First-principles data

C10H10CuN6O6 (P-1) by r2SCAN+rVV10 => number of electrons in occupied 2p states per N atom 3.0, barycentre of the filled part of the N 2p band referenced to the valence band edge Ev -5.43 eV, number of electrons in occupied 1s states per H atom 0.7, barycentre of the filled part of the H 1s band referenced to the valence band edge Ev -5.55 eV